Simulation summary

InGaZnO4 with an amorphous structure, O atom (bonded to 2 In and 2 Zn; to 2 In and 1 Zn without the defect; 3.18 Å from the defect) at interstitial H (charge +1; as a hydroxyl; nearest metals Zn at 2.3 Å, Zn at 2.3 Å, Zn at 2.5 Å, In at 2.6 Å and Ga at 2.9 Å) / DFT-r2SCAN (remark: not checked against measurements; a learned potential made the glass; without the cell's charged background, about 0.2 eV higher per unit of positive charge; with the core hole its sign may differ) / initial-state contribution to the O 1s binding energy shift from the average over O atoms in the defect-free film: -0.22 eV / initial-state oxygen 1s core-electron binding energy minus that of the same atom without the defect: 0.11 eV